First-principles data

formula  case  theory  remark  vertical optical emission energy, conduction band to defect, charge +1 before capture [eV]  vertical optical transition energy for hole ionization at q = +1 [eV]
4H-carborundum  Y_Si, on the quasi-cubic site of Si, net spin 0 μB at charge +1 and 1 μB at charge 0  HSE  the spin is unsure; may be a broken-symmetry spin state; such energies were too low in their lab check  2.52  0.62